{"formula": "carbon–lutetium neutral-atom pair in isolation", "case": "lowest electronic state identified", "xc": "scalar-relativistic r2SCAN", "highest occupied molecular orbital energy at a separation of 0.2 Å [eV]": -4.83, "highest occupied molecular orbital energy at a separation of 0.25 Å [eV]": -4.41, "highest occupied molecular orbital energy at a separation of 0.3 Å [eV]": -5.39, "highest occupied molecular orbital energy at a separation of 0.35 Å [eV]": -4.90, "highest occupied molecular orbital energy at a separation of 0.4 Å [eV]": -3.98, "highest occupied molecular orbital energy at a separation of 0.45 Å [eV]": -3.22}
{"formula": "an isolated pair of neutral Y and In atoms", "case": "lowest electronic state found", "xc": "scalar-relativistic r2SCAN", "highest occupied molecular orbital energy at a separation of 2.2 Å [eV]": -3.36, "highest occupied molecular orbital energy at a separation of 2.4 Å [eV]": -3.85, "highest occupied molecular orbital energy at a separation of 2.6 Å [eV]": -3.91}
{"formula": "an isolated pair of neutral F and Zr atoms", "case": "lowest electronic state found", "xc": "scalar-relativistic r2SCAN", "highest occupied molecular orbital energy at a separation of 0.45 Å [eV]": -4.70, "highest occupied molecular orbital energy at a separation of 0.5 Å [eV]": -4.43, "highest occupied molecular orbital energy at a separation of 0.6 Å [eV]": -3.24, "highest occupied molecular orbital energy at a separation of 0.7 Å [eV]": -2.86, "highest occupied molecular orbital energy at a separation of 0.8 Å [eV]": -2.97, "highest occupied molecular orbital energy at a separation of 0.9 Å [eV]": -3.07}
{"formula": "strontium–platinum neutral-atom pair in isolation", "case": "lowest electronic state identified", "xc": "scalar-relativistic r2SCAN", "highest occupied molecular orbital energy at a separation of 1.4 Å [eV]": -3.19, "highest occupied molecular orbital energy at a separation of 1.5 Å [eV]": -3.25, "highest occupied molecular orbital energy at a separation of 1.6 Å [eV]": -3.35, "highest occupied molecular orbital energy at a separation of 1.8 Å [eV]": -3.64, "highest occupied molecular orbital energy at a separation of 2 Å [eV]": -3.96, "highest occupied molecular orbital energy at a separation of 2.2 Å [eV]": -4.17}
{"formula": "nickel–rhodium neutral-atom pair in isolation", "case": "lowest electronic state identified", "xc": "scalar-relativistic r2SCAN", "highest occupied molecular orbital energy at a separation of 1.3 Å [eV]": -3.52, "highest occupied molecular orbital energy at a separation of 1.4 Å [eV]": -3.62, "highest occupied molecular orbital energy at a separation of 1.5 Å [eV]": -4.01, "highest occupied molecular orbital energy at a separation of 1.6 Å [eV]": -4.27, "highest occupied molecular orbital energy at a separation of 1.8 Å [eV]": -4.11, "highest occupied molecular orbital energy at a separation of 2 Å [eV]": -4.30}
{"formula": "platinum–lead neutral-atom pair in isolation", "case": "lowest electronic state identified", "xc": "scalar-relativistic r2SCAN", "highest occupied molecular orbital energy at a separation of 1 Å [eV]": -6.06, "highest occupied molecular orbital energy at a separation of 1.1 Å [eV]": -6.04, "highest occupied molecular orbital energy at a separation of 1.2 Å [eV]": -5.43, "highest occupied molecular orbital energy at a separation of 1.3 Å [eV]": -4.85, "highest occupied molecular orbital energy at a separation of 1.4 Å [eV]": -4.31, "highest occupied molecular orbital energy at a separation of 1.5 Å [eV]": -4.00}
{"formula": "an isolated pair of neutral Rb and Pd atoms", "case": "lowest electronic state found", "xc": "scalar-relativistic r2SCAN", "highest occupied molecular orbital energy at a separation of 0.3 Å [eV]": -2.30, "highest occupied molecular orbital energy at a separation of 0.35 Å [eV]": -2.28, "highest occupied molecular orbital energy at a separation of 0.4 Å [eV]": -2.46, "highest occupied molecular orbital energy at a separation of 0.45 Å [eV]": -2.21, "highest occupied molecular orbital energy at a separation of 0.5 Å [eV]": -2.99, "highest occupied molecular orbital energy at a separation of 0.6 Å [eV]": -2.74}
{"formula": "germanium–iridium neutral-atom pair in isolation", "case": "lowest electronic state identified", "xc": "scalar-relativistic r2SCAN", "highest occupied molecular orbital energy at a separation of 0.35 Å [eV]": -3.45, "highest occupied molecular orbital energy at a separation of 0.4 Å [eV]": -3.80, "highest occupied molecular orbital energy at a separation of 0.45 Å [eV]": -3.91, "highest occupied molecular orbital energy at a separation of 0.5 Å [eV]": -3.32, "highest occupied molecular orbital energy at a separation of 0.6 Å [eV]": -3.00, "highest occupied molecular orbital energy at a separation of 0.7 Å [eV]": -3.28}
{"formula": "an isolated pair of neutral Mg and Fe atoms", "case": "lowest electronic state found", "xc": "scalar-relativistic r2SCAN", "highest occupied molecular orbital energy at a separation of 1.6 Å [eV]": -3.73, "highest occupied molecular orbital energy at a separation of 1.8 Å [eV]": -3.80, "highest occupied molecular orbital energy at a separation of 2 Å [eV]": -3.90, "highest occupied molecular orbital energy at a separation of 2.2 Å [eV]": -4.03, "highest occupied molecular orbital energy at a separation of 2.4 Å [eV]": -3.67}
{"formula": "chromium–germanium neutral-atom pair in isolation", "case": "lowest electronic state identified", "xc": "scalar-relativistic r2SCAN", "highest occupied molecular orbital energy at a separation of 0.25 Å [eV]": -6.04, "highest occupied molecular orbital energy at a separation of 0.3 Å [eV]": -5.36, "highest occupied molecular orbital energy at a separation of 0.35 Å [eV]": -5.23, "highest occupied molecular orbital energy at a separation of 0.4 Å [eV]": -5.16, "highest occupied molecular orbital energy at a separation of 0.45 Å [eV]": -5.34, "highest occupied molecular orbital energy at a separation of 0.5 Å [eV]": -5.01}
{"formula": "an isolated pair of neutral Nb and Te atoms", "case": "lowest electronic state found", "xc": "scalar-relativistic r2SCAN", "highest occupied molecular orbital energy at a separation of 0.35 Å [eV]": -4.99, "highest occupied molecular orbital energy at a separation of 0.4 Å [eV]": -3.82, "highest occupied molecular orbital energy at a separation of 0.45 Å [eV]": -3.85, "highest occupied molecular orbital energy at a separation of 0.5 Å [eV]": -4.74, "highest occupied molecular orbital energy at a separation of 0.6 Å [eV]": -3.49, "highest occupied molecular orbital energy at a separation of 0.7 Å [eV]": -3.55}
{"formula": "cobalt–indium neutral-atom pair in isolation", "case": "lowest electronic state identified", "xc": "scalar-relativistic r2SCAN", "highest occupied molecular orbital energy at a separation of 1.3 Å [eV]": -4.03, "highest occupied molecular orbital energy at a separation of 1.4 Å [eV]": -3.96, "highest occupied molecular orbital energy at a separation of 1.5 Å [eV]": -4.08, "highest occupied molecular orbital energy at a separation of 1.6 Å [eV]": -4.21, "highest occupied molecular orbital energy at a separation of 1.8 Å [eV]": -4.03, "highest occupied molecular orbital energy at a separation of 2 Å [eV]": -4.17}
{"formula": "phosphorus–calcium neutral-atom pair in isolation", "case": "lowest electronic state identified", "xc": "scalar-relativistic r2SCAN", "highest occupied molecular orbital energy at a separation of 0.15 Å [eV]": -5.08, "highest occupied molecular orbital energy at a separation of 0.2 Å [eV]": -4.60, "highest occupied molecular orbital energy at a separation of 0.25 Å [eV]": -4.26, "highest occupied molecular orbital energy at a separation of 0.3 Å [eV]": -3.59, "highest occupied molecular orbital energy at a separation of 0.35 Å [eV]": -1.70, "highest occupied molecular orbital energy at a separation of 0.4 Å [eV]": -1.72}
{"formula": "chlorine–technetium neutral-atom pair in isolation", "case": "lowest electronic state identified", "xc": "scalar-relativistic r2SCAN", "highest occupied molecular orbital energy at a separation of 1.2 Å [eV]": -4.39, "highest occupied molecular orbital energy at a separation of 1.3 Å [eV]": -4.38, "highest occupied molecular orbital energy at a separation of 1.4 Å [eV]": -4.32, "highest occupied molecular orbital energy at a separation of 1.5 Å [eV]": -4.33, "highest occupied molecular orbital energy at a separation of 1.6 Å [eV]": -4.26, "highest occupied molecular orbital energy at a separation of 1.8 Å [eV]": -4.13}
{"formula": "zinc–rhenium neutral-atom pair in isolation", "case": "lowest electronic state identified", "xc": "scalar-relativistic r2SCAN", "highest occupied molecular orbital energy at a separation of 0.8 Å [eV]": -4.34, "highest occupied molecular orbital energy at a separation of 0.9 Å [eV]": -4.35, "highest occupied molecular orbital energy at a separation of 1 Å [eV]": -4.40, "highest occupied molecular orbital energy at a separation of 1.1 Å [eV]": -4.68, "highest occupied molecular orbital energy at a separation of 1.2 Å [eV]": -4.66, "highest occupied molecular orbital energy at a separation of 1.3 Å [eV]": -4.44}
{"formula": "an isolated pair of neutral As and Bi atoms", "case": "lowest electronic state found", "xc": "scalar-relativistic r2SCAN", "highest occupied molecular orbital energy at a separation of 0.35 Å [eV]": -4.57, "highest occupied molecular orbital energy at a separation of 0.4 Å [eV]": -3.72, "highest occupied molecular orbital energy at a separation of 0.45 Å [eV]": -2.73, "highest occupied molecular orbital energy at a separation of 0.5 Å [eV]": -3.41, "highest occupied molecular orbital energy at a separation of 0.6 Å [eV]": -3.22, "highest occupied molecular orbital energy at a separation of 0.7 Å [eV]": -2.35}
{"formula": "sulfur–gold neutral-atom pair in isolation", "case": "lowest electronic state identified", "xc": "scalar-relativistic r2SCAN", "highest occupied molecular orbital energy at a separation of 1.3 Å [eV]": -5.25, "highest occupied molecular orbital energy at a separation of 1.4 Å [eV]": -5.22, "highest occupied molecular orbital energy at a separation of 1.5 Å [eV]": -5.24, "highest occupied molecular orbital energy at a separation of 1.6 Å [eV]": -5.30, "highest occupied molecular orbital energy at a separation of 1.8 Å [eV]": -5.46, "highest occupied molecular orbital energy at a separation of 2 Å [eV]": -5.62}
{"formula": "an isolated pair of neutral H and Na atoms", "case": "lowest electronic state found", "xc": "scalar-relativistic r2SCAN", "highest occupied molecular orbital energy at a separation of 0.6 Å [eV]": -4.58, "highest occupied molecular orbital energy at a separation of 0.7 Å [eV]": -4.54, "highest occupied molecular orbital energy at a separation of 0.8 Å [eV]": -4.49, "highest occupied molecular orbital energy at a separation of 0.9 Å [eV]": -4.47, "highest occupied molecular orbital energy at a separation of 1 Å [eV]": -4.46, "highest occupied molecular orbital energy at a separation of 1.1 Å [eV]": -4.46}
{"formula": "sulfur–lead neutral-atom pair in isolation", "case": "lowest electronic state identified", "xc": "scalar-relativistic r2SCAN", "highest occupied molecular orbital energy at a separation of 2.2 Å [eV]": -6.47}
{"formula": "lithium–xenon neutral-atom pair in isolation", "case": "lowest electronic state identified", "xc": "scalar-relativistic r2SCAN", "highest occupied molecular orbital energy at a separation of 2.4 Å [eV]": -2.61, "highest occupied molecular orbital energy at a separation of 2.6 Å [eV]": -2.68, "highest occupied molecular orbital energy at a separation of 2.8 Å [eV]": -2.77, "highest occupied molecular orbital energy at a separation of 3 Å [eV]": -2.86, "highest occupied molecular orbital energy at a separation of 3.25 Å [eV]": -2.98, "highest occupied molecular orbital energy at a separation of 3.5 Å [eV]": -3.07}
{"formula": "carbon–selenium neutral-atom pair in isolation", "case": "lowest electronic state identified", "xc": "scalar-relativistic r2SCAN", "highest occupied molecular orbital energy at a separation of 0.9 Å [eV]": -3.96, "highest occupied molecular orbital energy at a separation of 1 Å [eV]": -4.80, "highest occupied molecular orbital energy at a separation of 1.1 Å [eV]": -5.41, "highest occupied molecular orbital energy at a separation of 1.2 Å [eV]": -5.87, "highest occupied molecular orbital energy at a separation of 1.3 Å [eV]": -6.27, "highest occupied molecular orbital energy at a separation of 1.4 Å [eV]": -6.63}
{"formula": "technetium–tellurium neutral-atom pair in isolation", "case": "lowest electronic state identified", "xc": "scalar-relativistic r2SCAN", "highest occupied molecular orbital energy at a separation of 0.35 Å [eV]": -4.46, "highest occupied molecular orbital energy at a separation of 0.4 Å [eV]": -3.81, "highest occupied molecular orbital energy at a separation of 0.45 Å [eV]": -3.99, "highest occupied molecular orbital energy at a separation of 0.5 Å [eV]": -3.76, "highest occupied molecular orbital energy at a separation of 0.6 Å [eV]": -4.03, "highest occupied molecular orbital energy at a separation of 0.7 Å [eV]": -1.89}
{"formula": "sodium–aluminum neutral-atom pair in isolation", "case": "lowest electronic state identified", "xc": "scalar-relativistic r2SCAN", "highest occupied molecular orbital energy at a separation of 0.35 Å [eV]": -8.03, "highest occupied molecular orbital energy at a separation of 0.4 Å [eV]": -7.35, "highest occupied molecular orbital energy at a separation of 0.45 Å [eV]": -6.78, "highest occupied molecular orbital energy at a separation of 0.5 Å [eV]": -6.33, "highest occupied molecular orbital energy at a separation of 0.6 Å [eV]": -5.01, "highest occupied molecular orbital energy at a separation of 0.7 Å [eV]": -4.42}
{"formula": "rhodium–rhenium neutral-atom pair in isolation", "case": "lowest electronic state identified", "xc": "scalar-relativistic r2SCAN", "highest occupied molecular orbital energy at a separation of 1.5 Å [eV]": -3.98, "highest occupied molecular orbital energy at a separation of 1.6 Å [eV]": -4.02, "highest occupied molecular orbital energy at a separation of 1.8 Å [eV]": -4.11, "highest occupied molecular orbital energy at a separation of 2 Å [eV]": -3.87, "highest occupied molecular orbital energy at a separation of 2.2 Å [eV]": -4.28}
{"formula": "chlorine–potassium neutral-atom pair in isolation", "case": "lowest electronic state identified", "xc": "scalar-relativistic r2SCAN", "highest occupied molecular orbital energy at a separation of 1.6 Å [eV]": -3.02, "highest occupied molecular orbital energy at a separation of 1.8 Å [eV]": -4.22, "highest occupied molecular orbital energy at a separation of 2 Å [eV]": -5.02, "highest occupied molecular orbital energy at a separation of 2.2 Å [eV]": -5.36}
{"formula": "helium–technetium neutral-atom pair in isolation", "case": "lowest electronic state identified", "xc": "scalar-relativistic r2SCAN", "highest occupied molecular orbital energy at a separation of 0.7 Å [eV]": -4.44, "highest occupied molecular orbital energy at a separation of 0.8 Å [eV]": -4.50, "highest occupied molecular orbital energy at a separation of 0.9 Å [eV]": -4.50, "highest occupied molecular orbital energy at a separation of 1 Å [eV]": -4.25, "highest occupied molecular orbital energy at a separation of 1.1 Å [eV]": -4.02, "highest occupied molecular orbital energy at a separation of 1.2 Å [eV]": -3.81}
{"formula": "neon–scandium neutral-atom pair in isolation", "case": "lowest electronic state identified", "xc": "scalar-relativistic r2SCAN", "highest occupied molecular orbital energy at a separation of 0.125 Å [eV]": -3.23, "highest occupied molecular orbital energy at a separation of 0.15 Å [eV]": -3.02, "highest occupied molecular orbital energy at a separation of 0.2 Å [eV]": -2.77, "highest occupied molecular orbital energy at a separation of 0.25 Å [eV]": -2.73, "highest occupied molecular orbital energy at a separation of 0.3 Å [eV]": -3.58, "highest occupied molecular orbital energy at a separation of 0.35 Å [eV]": -4.10}
{"formula": "fluorine–platinum neutral-atom pair in isolation", "case": "lowest electronic state identified", "xc": "scalar-relativistic r2SCAN", "highest occupied molecular orbital energy at a separation of 1.2 Å [eV]": -4.29, "highest occupied molecular orbital energy at a separation of 1.3 Å [eV]": -4.87, "highest occupied molecular orbital energy at a separation of 1.4 Å [eV]": -5.41, "highest occupied molecular orbital energy at a separation of 1.5 Å [eV]": -5.83, "highest occupied molecular orbital energy at a separation of 1.6 Å [eV]": -6.14}
{"formula": "technetium–cesium neutral-atom pair in isolation", "case": "lowest electronic state identified", "xc": "scalar-relativistic r2SCAN", "highest occupied molecular orbital energy at a separation of 1.4 Å [eV]": -4.27, "highest occupied molecular orbital energy at a separation of 1.5 Å [eV]": -4.11, "highest occupied molecular orbital energy at a separation of 1.6 Å [eV]": -3.90, "highest occupied molecular orbital energy at a separation of 1.8 Å [eV]": -3.97, "highest occupied molecular orbital energy at a separation of 2 Å [eV]": -3.65, "highest occupied molecular orbital energy at a separation of 2.2 Å [eV]": -3.01}
{"formula": "magnesium–osmium neutral-atom pair in isolation", "case": "lowest electronic state identified", "xc": "scalar-relativistic r2SCAN", "highest occupied molecular orbital energy at a separation of 2 Å [eV]": -3.98, "highest occupied molecular orbital energy at a separation of 2.2 Å [eV]": -4.11, "highest occupied molecular orbital energy at a separation of 2.4 Å [eV]": -4.27}
{"formula": "yttrium–xenon neutral-atom pair in isolation", "case": "lowest electronic state identified", "xc": "scalar-relativistic r2SCAN", "highest occupied molecular orbital energy at a separation of 3.75 Å [eV]": -3.09}
{"formula": "an isolated pair of neutral Co and Pt atoms", "case": "lowest electronic state found", "xc": "scalar-relativistic r2SCAN", "highest occupied molecular orbital energy at a separation of 1.4 Å [eV]": -4.36, "highest occupied molecular orbital energy at a separation of 1.5 Å [eV]": -4.28, "highest occupied molecular orbital energy at a separation of 1.6 Å [eV]": -3.76, "highest occupied molecular orbital energy at a separation of 1.8 Å [eV]": -3.89, "highest occupied molecular orbital energy at a separation of 2 Å [eV]": -4.25}